When the reaction O-H* + Ru(tmm)(CO)3 → O-Ru(CO)3(tmm·H)* (Ru(tmm)(CO)3 = tricarbonyl(trimethylenemethane)ruthenium) at a full inhibitor layer of butanoic acid (bound by nPrCOOH + OH* → C4H7O2* + H2O; 3.4 per nm²), less one molecule per cell, on amorphous SiO2 with 4.1 OH per 100 Å² of surface (surface cell area 1.45 nm², p = 10 Pa) is calculated with transition-state theory on ωB97M-V//r²SCAN+rVV10 (remark: not checked against measurements; an unconfirmed saddle; one patch of a glass that a learned potential made; the product can fall back, so it assumes a further step that takes 1 s; the slab has a lower form; with estimated vibrations), the log10 of the net rate per site in s⁻¹, ignoring competing reactions (150 °C) is -6.0, the log10 of the net rate per site in s⁻¹, ignoring competing reactions (250 °C) is -6.5 and the log10 of the net rate per site in s⁻¹, ignoring competing reactions (350 °C) is -7.8.
We ran transition-state theory on HSE06-D3(BJ)//r²SCAN+rVV10 on the reaction [C5H7O2]* + Ru(EtCp)(NC4H4) → EtCp* + [C5H7O2]Ru(NC4H4) (Ru(EtCp)(NC4H4) = (ethylcyclopentadienyl)(pyrrolyl)ruthenium) at a full inhibitor layer of acetylacetone (enol) (bound by Hacac + NH2* → C5H7O2* + NH3; 3.4 per nm²) on amorphous Si3N4 film surface with NH2 and NH site densities of 4.3 and 4.3 nm⁻², respectively (surface cell area 1.16 nm², p = 10 Pa) (remark: not checked against measurements; from a constrained structure, not a true saddle; its edge-sharing tetrahedra may be unusually reactive; one patch of a glass that a learned potential made; the final products' energy is unknown; the slab has a lower form; with estimated vibrations) and found that its log10 of the net rate per site in s⁻¹, ignoring competing reactions (150 °C) is -88.0, its log10 of the net rate per site in s⁻¹, ignoring competing reactions (250 °C) is -71.5 and its log10 of the net rate per site in s⁻¹, ignoring competing reactions (350 °C) is -60.3.
We ran transition-state theory on r²SCAN+rVV10 on the reaction Ru(dmbd)(CO)3 → C9H9O3Ru* + H* (by C-H scission; Ru(dmbd)(CO)3 = tricarbonyl(2,3-dimethylbutadiene)ruthenium) at a full inhibitor layer of ethanol (bound by EtOH → C2H5O* + ½ H2; 5.7 per nm²) on bare Ru(0001) (1.57 nm² cell, gas at 10 Pa) (remark: not checked against measurements; an unconfirmed saddle; assumes that the H is carried off; the inhibitors move aside, over an unknown barrier; with estimated vibrations) and found that its log10 of the net rate per site in s⁻¹, ignoring competing reactions (150 °C) is -19.7, its log10 of the net rate per site in s⁻¹, ignoring competing reactions (250 °C) is -16.5 and its log10 of the net rate per site in s⁻¹, ignoring competing reactions (350 °C) is -14.2.